formula & space group & case & theory & result \\
\hline
monoclinic Li$_{2}$CaOsO$_{6}$ & P2$_{1}$/c, #14 & Mössbauer hyperfine parameters of 189Os & r²SCAN & osmium nuclear quadrupole coupling e²Qq 9.75 mm/s; osmium electric field gradient (V$_{zz}$) 13.7 ×10²¹ V/m²; η$_{Q}$(Os) 0.11 \\
monoclinic Sr$_{2}$YOsO$_{6}$ & P2$_{1}$/c, #14 & Mössbauer hyperfine parameters of 189Os & r²SCAN & osmium nuclear quadrupole coupling e²Qq 0.81 mm/s; osmium electric field gradient (V$_{zz}$) 1.13 ×10²¹ V/m²; η$_{Q}$(Os) 0.82 \\
monoclinic LiOsO$_{4}$ & P2/c, #13 & Mössbauer hyperfine parameters of 189Os & r²SCAN & osmium nuclear quadrupole coupling e²Qq -11.17 mm/s; osmium electric field gradient (V$_{zz}$) -15.7 ×10²¹ V/m²; η$_{Q}$(Os) 0.21 \\
rhombohedral Na$_{6}$OsO$_{6}$ & R$\bar{3}$, #148 & Mössbauer hyperfine parameters of 189Os & r²SCAN & osmium nuclear quadrupole coupling e²Qq -15.04 mm/s; osmium electric field gradient (V$_{zz}$) -21.1 ×10²¹ V/m²; η$_{Q}$(Os) 0.06 \\
trigonal Cs$_{3}$KOs$_{2}$O$_{8}$ & P$\bar{3}$m1, #164 & Mössbauer hyperfine parameters of 189Os & r²SCAN & osmium nuclear quadrupole coupling e²Qq -1.16 mm/s; osmium electric field gradient (V$_{zz}$) -1.62 ×10²¹ V/m²; η$_{Q}$(Os) 0.01 \\
skutterudite ThOs$_{4}$As$_{12}$ & - & Mössbauer hyperfine parameters of 189Os & r²SCAN & osmium nuclear quadrupole coupling e²Qq 7.85 mm/s; osmium electric field gradient (V$_{zz}$) 11.0 ×10²¹ V/m²; η$_{Q}$(Os) 0.00 \\
pyrite-type OsS$_{2}$ & - & Mössbauer hyperfine parameters of 189Os & r²SCAN & osmium nuclear quadrupole coupling e²Qq -5.57 mm/s; osmium electric field gradient (V$_{zz}$) -7.82 ×10²¹ V/m²; η$_{Q}$(Os) 0.00 \\
U2Os2Zn & Immm & 189Os Mössbauer spectrum & r²SCAN & osmium nuclear quadrupole coupling e²Qq 32.19 mm/s; osmium electric field gradient (V$_{zz}$) 45.2 ×10²¹ V/m²; η$_{Q}$(Os) 0.33 \\
tetragonal Li$_{2}$Nb$_{2}$OsIrGa$_{2}$ & P$\bar{4}$m2, #115 & Mössbauer hyperfine parameters of 189Os & r²SCAN & osmium nuclear quadrupole coupling e²Qq 3.49 mm/s; osmium electric field gradient (V$_{zz}$) 4.90 ×10²¹ V/m²; η$_{Q}$(Os) 0.00 \\
trigonal Li$_{2}$OsBr$_{6}$ & P$\bar{3}$1m, #162 & Mössbauer hyperfine parameters of 189Os & r2SCAN+rVV10 & osmium nuclear quadrupole coupling e²Qq -23.11 mm/s; osmium electric field gradient (V$_{zz}$) -32.5 ×10²¹ V/m²; η$_{Q}$(Os) 0.95 \\
monoclinic Li$_{4}$YOsO$_{6}$ & C2, #5 & Mössbauer hyperfine parameters of 189Os & r²SCAN & osmium nuclear quadrupole coupling e²Qq -1.27 mm/s; osmium electric field gradient (V$_{zz}$) -1.78 ×10²¹ V/m²; η$_{Q}$(Os) 0.69 \\
monoclinic Ag$_{3}$OsCl$_{2}$F$_{6}$ & C2/m, #12 & Mössbauer hyperfine parameters of 189Os & r²SCAN & osmium nuclear quadrupole coupling e²Qq 3.60 mm/s; osmium electric field gradient (V$_{zz}$) 5.05 ×10²¹ V/m²; η$_{Q}$(Os) 0.89 \\
FeOsTe4 & P2/m & 189Os Mössbauer spectrum & r²SCAN & osmium nuclear quadrupole coupling e²Qq -8.26 mm/s; osmium electric field gradient (V$_{zz}$) -11.6 ×10²¹ V/m²; η$_{Q}$(Os) 0.39 \\
Sc3OsC3 & Cmcm & 189Os Mössbauer spectrum & r²SCAN & osmium nuclear quadrupole coupling e²Qq -30.13 mm/s; osmium electric field gradient (V$_{zz}$) -42.3 ×10²¹ V/m²; η$_{Q}$(Os) 0.45 \\
C13H11N3O2Os & P-1 & 189Os Mössbauer spectrum & r2SCAN+rVV10 & osmium nuclear quadrupole coupling e²Qq 7.45 mm/s; osmium electric field gradient (V$_{zz}$) 10.5 ×10²¹ V/m²; η$_{Q}$(Os) 0.39 \\
rhombohedral Fr$_{3}$Os$_{2}$O$_{8}$ & R$\bar{3}$m, #166 & Mössbauer hyperfine parameters of 189Os & r²SCAN & osmium nuclear quadrupole coupling e²Qq 7.47 mm/s; osmium electric field gradient (V$_{zz}$) 10.5 ×10²¹ V/m²; η$_{Q}$(Os) 0.07 \\
Ho3Os4Ge13 & Pm-3n & 189Os Mössbauer spectrum & r²SCAN & osmium nuclear quadrupole coupling e²Qq 2.28 mm/s; osmium electric field gradient (V$_{zz}$) 3.20 ×10²¹ V/m²; η$_{Q}$(Os) 0.00 \\
hexagonal ZrRu$_{3}$B$_{2}$ & P6/mmm, #191 & Mössbauer hyperfine parameters of 99Ru & r²SCAN & ruthenium nuclear quadrupole coupling e²Qq -0.55 mm/s; ruthenium electric field gradient (V$_{zz}$) -7.04 ×10²¹ V/m²; η$_{Q}$(Ru) 0.58 \\
EuRuOsP2 & I-4m2 & 189Os Mössbauer spectrum & r²SCAN & osmium nuclear quadrupole coupling e²Qq 13.23 mm/s; osmium electric field gradient (V$_{zz}$) 18.6 ×10²¹ V/m²; η$_{Q}$(Os) 0.00 \\
Sm3Os & Pnma & 189Os Mössbauer spectrum & r²SCAN & osmium nuclear quadrupole coupling e²Qq 10.08 mm/s; osmium electric field gradient (V$_{zz}$) 14.2 ×10²¹ V/m²; η$_{Q}$(Os) 0.28 \\
orthorhombic Ba$_{2}$CaOsN$_{4}$ & Pmmn, #59 & Mössbauer hyperfine parameters of 189Os & r²SCAN & osmium nuclear quadrupole coupling e²Qq -18.19 mm/s; osmium electric field gradient (V$_{zz}$) -25.5 ×10²¹ V/m²; η$_{Q}$(Os) 0.17 \\
hexagonal Sr$_{3}$OsN$_{3}$ & P6$_{3}$/m, #176 & Mössbauer hyperfine parameters of 189Os & r²SCAN & osmium nuclear quadrupole coupling e²Qq 22.17 mm/s; osmium electric field gradient (V$_{zz}$) 31.1 ×10²¹ V/m²; η$_{Q}$(Os) 0.00 \\
tetragonal Ag$_{2}$BiSbSe$_{4}$ & I$\bar{4}$m2, #119 & Mössbauer hyperfine parameters of 121Sb & r²SCAN & antimony nuclear quadrupole coupling e²Qq -1.54 mm/s; antimony electric field gradient (V$_{zz}$) 3.52 ×10²¹ V/m² \\
trigonal CaOs$_{2}$O$_{6}$ & P$\bar{3}$1m, #162 & Mössbauer hyperfine parameters of 189Os & r²SCAN & osmium nuclear quadrupole coupling e²Qq 8.73 mm/s; osmium electric field gradient (V$_{zz}$) 12.3 ×10²¹ V/m²; η$_{Q}$(Os) 0.00 \\
tetragonal Ta$_{6}$MoOs & I4/mmm, #139 & Mössbauer hyperfine parameters of 189Os & r²SCAN & osmium nuclear quadrupole coupling e²Qq -0.09 mm/s \\
trigonal RbLiOsBr$_{6}$ & P312, #149 & Mössbauer hyperfine parameters of 189Os & r2SCAN+rVV10 & osmium nuclear quadrupole coupling e²Qq -26.85 mm/s; osmium electric field gradient (V$_{zz}$) -37.7 ×10²¹ V/m²; η$_{Q}$(Os) 0.00 \\
cubic Zr$_{4}$Os$_{2}$C & Fd$\bar{3}$m, #227 & Mössbauer hyperfine parameters of 189Os & r²SCAN & osmium nuclear quadrupole coupling e²Qq -4.93 mm/s; osmium electric field gradient (V$_{zz}$) -6.93 ×10²¹ V/m²; η$_{Q}$(Os) 0.00 \\
monoclinic LiY$_{2}$OsO$_{6}$ & P2$_{1}$/c, #14 & Mössbauer hyperfine parameters of 189Os & r²SCAN & osmium nuclear quadrupole coupling e²Qq 2.37 mm/s; osmium electric field gradient (V$_{zz}$) 3.33 ×10²¹ V/m² \\
LaNiOs & Imma & 189Os Mössbauer spectrum & r²SCAN & osmium nuclear quadrupole coupling e²Qq -13.92 mm/s; osmium electric field gradient (V$_{zz}$) -19.6 ×10²¹ V/m²; η$_{Q}$(Os) 0.58 \\
trigonal TlFeOsO$_{6}$ & P312, #149 & Mössbauer hyperfine parameters of 189Os & r²SCAN & osmium nuclear quadrupole coupling e²Qq 0.14 mm/s; osmium electric field gradient (V$_{zz}$) 0.19 ×10²¹ V/m²; η$_{Q}$(Os) 0.00 \\
cubic Ba$_{4}$Os$_{6}$O$_{18}$Cl & I23, #197 & Mössbauer hyperfine parameters of 189Os & r²SCAN & osmium nuclear quadrupole coupling e²Qq 7.81 mm/s; osmium electric field gradient (V$_{zz}$) 11.0 ×10²¹ V/m²; η$_{Q}$(Os) 0.10 \\
tetragonal KBaOsO$_{4}$ & I4mm, #107 & Mössbauer hyperfine parameters of 189Os & r²SCAN & osmium nuclear quadrupole coupling e²Qq -21.69 mm/s; osmium electric field gradient (V$_{zz}$) -30.5 ×10²¹ V/m²; η$_{Q}$(Os) 0.00 \\